Calculated properties

CCSD(T) with measured sublimation enthalpies and rev-vdW-DF2's formation energy of the solid predicts that the reaction 5 MoOCl4(g) + 26 SiH3Cl(g) → Mo5Si3(s) + 5 SiCl4(g) + 13 SiCl2(g) + 5 SiO(g) + 39 H2(g) has a reaction enthalpy at 298 K of 1.34 eV. PBEsol gives a single Co adatom on Ti(0001) under 1.5% of biaxial compression (remark: the same calculation in r2SCAN+rVV10 missed its lab check on metal adatoms; the program warned about an electronic state; functionals disagree on its spin) an adsorption energy from the free atom (negative if bound) of -5.811 eV. harmonic transition-state theory on r²SCAN+rVV10//rev-vdW-DF2 gives the reaction Ir(MeCp)(cod)* → Ir(cyclo[C(CH2)CHCHCHCH])(cod)* + H* on Ir(111) precovered with 5.0 O per nm² (1.61 nm² cell, cod: 1,5-cyclooctadiene) (remark: the same calculation in rev-vdW-DF2 missed its lab check on clean surfaces' barriers; may be too fast, as any rise to the separated fragments isn't counted) a log10 of the forward rate constant in s⁻¹ (200 °C) of 8.0, a log10 of the forward rate constant in s⁻¹ (300 °C) of 8.9 and a log10 of the forward rate constant in s⁻¹ (400 °C) of 9.5. RPBE on rescaled r²SCAN geometries gives I bound to the Ni vacancy in AlNi3 (Pm-3m) (I next to 11 Ni and 1 Al, one Al atom moved from its own site to a site of Ni) (remark: not checked against measurements; run without spin, though r2SCAN would give the crystal moments; the lowest interstitial has a host atom off its site, which may take a high barrier to reach; in the undisturbed crystal it would dissolve less, bind to vacancies much more strongly and perhaps move faster; the small cell strains the interstitial, raising its energy) a binding energy of interstitial I to the vacancy (positive if they attract, without zero-point energy) of 4.50 eV and a binding energy of interstitial I to the vacancy (positive if they attract, with zero-point energy from r2SCAN) of 4.51 eV. G0W0@ωB97X-D3(BJ)//ωB97X-D3(BJ) predicts that gaseous BH(PH3) (name: hydrido(phosphine)boron) (remark: not checked against measurements) has a binding energy of occupied level 1 (counted from the highest, with levels of like energy grouped) of 7.4 eV, a binding energy of occupied level 2 (counted from the highest, with levels of like energy grouped) of 8.0 eV, a binding energy of occupied level 3 (counted from the highest, with levels of like energy grouped) of 12.6 eV, a binding energy of occupied level 4 (counted from the highest, with levels of like energy grouped) of 13.1 eV, a binding energy of occupied level 5 (counted from the highest, with levels of like energy grouped) of 14.5 eV and a binding energy of occupied level 6 (counted from the highest, with levels of like energy grouped) of 15.0 eV. rev-vdW-DF2 gives Si3H8 on Si-terminated Mo3Si(110) with 7.4 Br atoms per nm² preadsorbed (1.35 nm² cell) (remark: it may split as it lands) a longest Si-H bond length within the adsorbate of 1.50 Å and a Si-Si bond length within the adsorbate of 2.35 Å. HISS gives a pair made of C-site P and the C vacancy in 4H-SiC (on the quasi-cubic site of C and the quasi-cubic site of C, net spin 0 μB at charge +3 and 1 μB at charge +2) (remark: the pair isn't bound at some charges; such values missed their lab check) a vertical emission energy if radiative (electron capture at charge +3) of 1.84 eV, a vertical photoionization energy (electron release from charge +2) of 3.10 eV, a vertical emission energy if radiative (hole capture at charge +2) of 0.58 eV and a vertical photoionization energy (hole release from charge +3) of 1.84 eV. r²SCAN+SOC predicts that PdLuGe (Imm2) (r2SCAN structure, axes a < c < b) has a ballistic conductance per area (across the (001) plane) of 0.217 ×10¹⁵ S/m², a ballistic conductance per area (across the (100) plane) of 0.412 ×10¹⁵ S/m², a ballistic conductance per area (across the (010) plane) of 0.206 ×10¹⁵ S/m², a ballistic conductance per area (across the (110) plane) of 0.407 ×10¹⁵ S/m², a ballistic conductance per area (across the (101) plane) of 0.375 ×10¹⁵ S/m² and a ballistic conductance per area (across the (011) plane) of 0.216 ×10¹⁵ S/m². r2SCAN predicts that a pair made of Zr-site Ge and Zr-site Mg in baddeleyite (ZrO2) (charge -2) (remark: such values missed their lab check) has an initial-state O 1s binding-energy shift from the perfect crystal (one atom 0.8 Å from the defect's centre) of -0.58 eV, an initial-state O 1s binding-energy shift from the perfect crystal (one atom 2.2 Å from the defect's centre) of -0.10 eV, an initial-state O 1s binding-energy shift from the perfect crystal (one atom 2.4 Å from the defect's centre, the lower in value of 2 sorts there) of -0.70 eV, an initial-state O 1s binding-energy shift from the perfect crystal (one atom 2.4 Å from the defect's centre, the higher in value of 2 sorts there) of -0.08 eV, an initial-state O 1s binding-energy shift from the perfect crystal (mean over 2 atoms 3.0 Å from the defect's centre, the 3rd highest in value of 3 sorts there) of -0.78 eV and an initial-state O 1s binding-energy shift from the perfect crystal (one atom 3.0 Å from the defect's centre, the 2nd highest in value of 3 sorts there) of -0.56 eV. HSE06 on r²SCAN geometries gives an In atom (bonded to 4 O and 1 H; to 5 O without the defect; 1.79 Å from the defect) at an O vacancy holding one H (charge +1; as H on metal; the missing O was bonded to 2 In and 2 Zn; nearest metals Zn at 1.5 Å, In at 2.2 Å, In at 2.3 Å, Zn at 2.3 Å and Zn at 3.4 Å) in amorphous In-Ga-Zn oxide (In:Ga:Zn = 3:1:1) (remark: such values missed their lab check, which had only other elements; a learned potential made the glass) a quadrupole coupling C_Q of ¹¹⁵In of -337 MHz. DD-PBE0 on HSE06 geometries gives a pair made of Si-site As and Si-site Ga in low quartz (SiO2) (charge -1, spin 1/2, about C1 symmetry) (remark: this charge is never the stable one) a net spin on all the As atoms of 0.39 electrons, a net spin on all the Ga atoms of 0.01 electrons, a net spin on all the O atoms of 0.60 electrons and a net spin on all the Si atoms of 0.00 electrons. r2SCAN gives the F-43m phase of BAs with Te-for-As substitution at 6.25% of the As positions (doping level 2.3×10²¹ cm⁻³) (periodic array of neutral dopants, at the undoped r2SCAN lattice, no spin-orbit coupling) (remark: the same calculation in HSE06 missed its lab check) a calculated change in the band gap (undoped host with as many electrons in jellium) of -0.019 eV, an optical effective mass (undoped host with as many electrons in jellium) of 0.404 m_e and a unscreened plasma energy (undoped host with as many electrons in jellium) of 2.79 eV.